DFT results

According to DFT-r2SCAN, LiBC (P63/mmc) has a density of 2.17 g/cm³, an energy above competing phases of -87 meV/atom and a cohesive energy of 5.58 eV/atom.
According to DFT-PBEsol, Mg3Be13N11 (P6_3/mmc, hexagonal) has a density of 2.91 g/cm³, an energy above competing phases of 63 meV/atom and a states at Fermi level of 0.15 per eV per atom.